Computed values

- the product complex of the gas-phase ligand exchange PtHF5 + AlH3 → PtH2F4 + AlH2F, triplet: ωB97X-D3(BJ) F–Al bond length (additional bond between the reactants) 1.74 Å, d(F–H) of the shorter extra bond linking the two reactants 1.04 Å, F–H Mayer bond order (shorter extra bond linking the reactants) 0.67, length of the longer additional bond between the reactants (F-H) 1.30 Å, F–H Mayer bond order (longer extra bond linking the reactants) 0.30, overall charge on the first reactant's atoms by Hirshfeld (stockholder) partitioning -0.56 e